DFT results

Compound; System; Functional; Remark; ν_res, lowest resonant scattering frequency of phonons, sharp or broad, from phase shifts [THz]
4H-SiC; interstitial Cu atom, 4H polytype, charge state +1; PBEsol (partly with r2SCAN force constants) + T-matrix; "not checked against measurements; the defect's scattering is probably a little low; a charged defect's resonance can depend on the cell's size; from a small supercell, whose images affect the defect strongly"; 4.8